Formula	Case	Functional	Remark	Binding energy (positive if bound) relative to interstitial H 4.7 Å into the monoclinic HfO2 (Fermi level at the CBM of monoclinic HfO2) [eV]
an O vacancy with added H near the interface of monoclinic HfO2(001) on amorphous SiO2	0.8 Å into the monoclinic HfO2 from interface 2	r2SCAN	one site in one model; includes a wider rearrangement of the stack; not checked against measurements	1.17